r²SCAN+rVV10 on rev-vdW-DF2 geometries run on bare CoSi2(111), ending in a Si-Co-Si trilayer, ordered monolayer of the phosphonic acid C8H19O3P (R-PO(OH)2 → RPO3H* + ½ H2, R = octyl) (remark: this kind of calculation missed its lab check; at one density or more, a packing that reacted further is lower, so the layer may not last; at one density or more, a proton has passed between the heads, so the equation gives their average form; at one density or more, includes a rearrangement of the surface) finished: packing density with the lower energy per molecule (3.28 vs. 4.1) = 4.10 molecules/nm²